First-principles data

Calculations on Fr2PdH6 (Fm-3m) (at 3 GPa) with PBEsol yield a calculated band gap of 3.1 eV.